Calculated properties

ωB97X-D3(BJ) run on bimolecular gas-phase exchange MoO2Cl2 + BBr3 → MoO2BrCl + BBr2Cl finished: molar entropy of the transition structure for elementary step 2 of 2 on the singlet PES relative to the separated reactants (298 K, 1 bar) = -173.4 J/(mol K), ZPE(TS) − ΣZPE(separated reactants) for step 2 of 2 on the singlet path = 0.9 kJ/mol